First-principles data

DFT (r2SCAN) gives Al_i migration in 3C-GaP (path: the lowest for long-range travel, charge +1) (remark: not checked against measurements) a diffusion barrier of 1.32 eV.

r2SCAN+rVV10 gives an I atom (bonded to Hf, and to Ti of the surface; one of 4 alike) of intact adsorbed HfI4 on bare TiSi2 (001) substrate (C54 phase) (coverage = 0.64/nm2) (remark: the thin slab distorts; the surface is metastable, as it has a lower form) an I–Hf bond length of 3.06 Å, a bond length between adsorbate I and surface Ti of 2.94 Å and a Δz above the uppermost heavy atom of the adsorbate-free surface of 2.8 Å.

transition-state theory on rev-vdW-DF2//r2SCAN+rVV10 gives the reaction [C4H10N]* + HfCp(NMe2)3 → NMe2* + [C4H10N]Hf(C5H5)(NMe2)2 (HfCp(NMe2)3 = (cyclopentadienyl)tris(dimethylamido)hafnium) at a full inhibitor layer of butylamine (bound by BuNH2 → C4H10N* + ½ H2; 6.1 per nm²), less one molecule per cell, on clean (111) surface of copper (lateral cell area 1.48 nm², under 10 Pa of gas) (remark: not checked against measurements; a higher saddle may lie on the way; an inhibitor lifts off the surface, over an unknown barrier; from a constrained structure, not a true saddle; includes a rearrangement of the surface; the top may be a constrained point on the way into the layer; with estimated vibrations) a base-10 logarithm of the unimolecular rate constant from the adsorbed state in s⁻¹ at 250 °C of -13.1.

HSE06 + Boltzmann transport with a constant relaxation time gives InCuPt2 (space group P4/mmm, tetragonal) (geometry optimized at the r²SCAN level) (remark: the same calculation in r2SCAN missed its lab check on Hall coefficients for a constant mean free path) a low-field ordinary Hall constant at 295 K for a field applied along the a direction (positive if hole-like) of 1.64 ×10⁻¹⁰ m³/C, a low-field ordinary Hall coefficient RH at 295 K for B ∥ c of 5.59 ×10⁻¹⁰ m³/C and a directionally averaged low-field Hall coefficient R0 at T = 295 K of 2.96 ×10⁻¹⁰ m³/C.

r2SCAN-D4//PBE0-D3(BJ) predicts that the gas-phase reaction SiMeF3 → SiMeF2 + F has an enthalpy of bond dissociation at 298 K of 669.1 kJ mol⁻¹.

DFT (PBEsol) gives a 6-atom Rh cluster on α-cristobalite SiO2(101) with 2.4 OSiMe3 and 2.4 OH per nm² (lowest form found, unreacted with the surface) (remark: the same calculation in r2SCAN+rVV10 missed its lab check; may include a change of the surface itself; an atom lies within the surface; rests on an intact structure that is metastable against reacting with the surface) a fragmentation energy into adsorbed clusters of 4 and 2 atoms of 2.58 eV and a fragmentation energy into adsorbed clusters of 3 and 3 atoms of 4.35 eV.

DFT (LDA) gives Ca2TiO4 (Ruddlesden-Popper) (film orientation: (001), biaxial strain: -2%, space group: Pbca) (remark: not checked against measurements) a deformation energy vs. the unstressed lattice of 27.8 meV per formula unit and a mean in-plane stress σ∥ (tension positive) of -2.4 GPa.

PBEsol + Boltzmann transport with a constant mean free path predicts that β-PbLi (geometry optimized at the r²SCAN level) (remark: the same calculation in r2SCAN missed its lab check; the lattice has imaginary phonons at 295 K in one or more functionals) has an apparent carrier concentration from the magnitude of the mean Hall coefficient at 295 K of 39.8 ×10²² cm⁻³ and a Hall mobility at 295 K divided by the mean free path in nm of 0.185 cm² V⁻¹ s⁻¹.

r2SCAN+rVV10//rev-vdW-DF2 gives CoCp adsorbed on Co/Si-terminated CoSi(100) precovered with 13.7 Si per nm² (A = 1.17 nm²) (remark: the same calculation in rev-vdW-DF2 missed its lab check on clean surfaces; the slab's lower magnetic state isn't used) a ΔEf (vs. Co(s), CH4(g), H2(g)) of 5.26 eV and an adsorption energy difference from the bare surface (positive if weaker) of 0.25 eV.

r2SCAN ΔSCF on r2SCAN+rVV10 geometries predicts that an N atom (bonded to 2 H and C, and to Mg of the surface) of intact adsorbed aniline on clean (100) surface of MgO (coverage = 0.71/nm2) (remark: not checked against measurements) has a N 1s XPS chemical shift vs. N bonded to 2 H and C in gas-phase aniline (C6H5NH2) of -0.14 eV, an initial-state part of the N 1s shift (relative to N bonded to 2 H and C in gaseous aniline) of 0.84 eV and a final-state (screening) part of the N 1s shift (relative to N bonded to 2 H and C in gaseous aniline) of -0.98 eV.

ωB97M-V//ωB97X-D3(BJ) predicts that the gas-phase dissociation RuCpCl(CO)⁻ → RuCpCl⁻ + CO (remark: not checked against measurements; far from the other functionals; a ground state's spin is unsure) has a fragmentation energy at 0 K of 2.23 eV.

r2SCAN+rVV10 predicts that the etch step *WO2 + *O → WO3(g) (the W is an adatom, and takes O from the terrace) on W(110) with 8.0 O per nm² on its terrace (1.13 nm² cell) (remark: not checked against measurements; a higher saddle may lie on the way) has a reaction barrier of 0.81 eV, a reverse activation energy from the adsorbed products of 0.67 eV and an overall barrier height with desorption, max(Ej − Ei) for state j after state i of 5.95 eV.

rev-vdW-DF2 predicts that the decomposition of adsorbed SiH2N(C(CH3)(NCH3))(CH3) to adsorbed N,N'-dimethylacetamidinate and adsorbed SiH2 over the Ni/Si-terminated (111) surface of NiSi (Me-amd: N,N'-dimethylacetamidinate) (remark: not checked against measurements) has a reaction energy relative to isolated adsorbed species, without coadsorbate interactions of -0.07 eV.

r2SCAN+rVV10 gives SiMe3F adsorbed on fluorinated α-Al2O3(0001), with 15.3 bridging F per nm² (0.73 intact molecules per nm²) a shortest nonbonded F···Al distance between adsorbate F and surface Al of 3.11 Å.

B3LYP-D4/C-PCM with no outer waters gives the aqueous [Ce(H2O)9] complex with a net charge of +4 (tricapped trigonal prismatic, singlet) a shortest cerium–water bond length of 2.429 Å and a Ce–H2O bond length (max) of 2.459 Å.

rev-vdW-DF2 predicts that an adlayer of atomic O on Si-terminated MnP-type RhSi(011) (axes b < a < c) (1.58 nm² cell) (remark: the surface itself rearranges; may be far too high, as forms that rebuild the surface were set aside) has a surface work function at 8.8 adsorbates/nm² of 6.35 eV, an average Bader charge per adsorbate at a coverage of 8.8 nm⁻² of -1.46 e, a surface work function at 10.1 adsorbates/nm² of 6.37 eV, an average Bader charge per adsorbate at a coverage of 10.1 nm⁻² of -1.44 e, a surface work function at 13.9 adsorbates/nm² of 6.37 eV and an average Bader charge per adsorbate at a coverage of 13.9 nm⁻² of -1.46 e.

ωB97M-V//PBE0-D3(BJ) gives the gas-phase reaction Hf(iPr)Cl3 → HfHCl3 + propene (remark: not checked against measurements) a one-step activation enthalpy at 298 K of 125.1 kJ mol⁻¹, a GTS − G_reactants at 298 K and 1 bar, single step of 129 kJ mol⁻¹, a GTS − G_reactants at 500 K and 1 bar, single step of 131 kJ mol⁻¹ and a GTS − G_reactants at 700 K and 1 bar, single step of 133 kJ mol⁻¹.

r2SCAN on r2SCAN+rVV10 geometries gives one CO molecule in porous carbon-doped oxide (SiCOH) with a methyl-to-silicon ratio of 2:3 (Si27C18O45H54 supercell) (one amorphous cell, at the diffusion path's bottleneck, nearest atom 2.93 Å from its center in the gas-free matrix, minimum penetrant–matrix distance C–H 2.85 Å) (remark: not checked against measurements; the glass is a bond-switching model; what the saddle joins is unconfirmed; a lower path may be missing; the top is approximate, as no saddle converged) an activation energy for permeation, from the gas phase to the top of the easiest path through the glass of -0.03 eV and a bottleneck energy of the easiest diffusion path through the glass, relative to the most stable site of 0.04 eV.

rev-vdW-DF2 gives the m-HfO2(-111)-supported Ag_4 cluster (bare support) (no chemical reaction with the support) (remark: the same calculation in r2SCAN+rVV10 missed its lab check) an energy of the heaped or upright form less the flat-lying form of 0.12 eV.

HSE06 (relaxed in HSE06) predicts that an interstitial N2 molecule in a-InGaZnO of composition In:Ga:Zn = 2:3:1 (adjacent to a void, where the charge 0 state is an N2 molecule with no metal bound to either N, Fermi energy at the conduction band edge, relative to gaseous N2) (remark: a learned potential made the glass; not checked against measurements; without dispersion; one site in one model) has a formation energy at charge 0 of 1.34 eV.

HISS gives a substitutional Cr impurity at the Si site in 4H-SiC (at the k site of Si, total magnetic moment 3 μ_B for q = -1 and 4 μ_B for q = -2) (remark: such values missed their lab check) an E(q = -1, Req of q = -2) − E(q = -1, Req of q = -1) of 0.41 eV, a Huang–Rhys S of the final charge state -1 after a vertical transition at the geometry of charge state -2 of 5.0, an effective mode energy in charge state -1, one-dimensional -1/-2 configuration coordinate of 75 meV, an E(q = -2, Req of q = -1) − E(q = -2, Req of q = -2) of 0.40 eV, a Huang–Rhys S of the final charge state -2 after a vertical transition at the geometry of charge state -1 of 5.0 and an effective mode energy in charge state -2, one-dimensional -1/-2 configuration coordinate of 73 meV.

r2SCAN with semicore states predicts that an O atom (bonded to 1 Ga and 2 Zn at 1.83 to 1.96 Å) in amorphous InGaZnO4 of low density (5.53 g/cm³) (defect-free, quenched sample 2) (remark: such values missed their lab check; a learned potential made the glass) has a C_Q (e²qQ/h) of ¹⁷O of 3.06 MHz.

a collision-limit estimate on PBE0-D3(BJ) gives the gas-phase reaction TaF4(OtBu) → TaF4 + OtBu (remark: not checked against measurements) a log10 of an upper bound on the high-pressure rate constant in s⁻¹ at 200 °C of -29.3, a log10 of an upper bound on the high-pressure rate constant in s⁻¹ at 300 °C of -20.7 and a log10 of an upper bound on the high-pressure rate constant in s⁻¹ at 400 °C of -14.7.

one-shot HSE06 on r2SCAN+rVV10 orbitals and geometries gives a free-standing ZrO2 slab (parent phase: monoclinic P21/c, orientation: (-111), cation layers: 5) (clean film held at -1.5% biaxial lattice strain) (remark: not checked against measurements) a surface energy σ (mean of both faces, relative to the equally strained crystal) of 1.0 J/m2, an E_rel (ref. bulk m-phase, P21/c, at zero strain) of 284.1 meV per cation and a bulk energy difference ΔE (equally strained parent crystal minus unstrained monoclinic P21/c) of 20.9 meV per cation.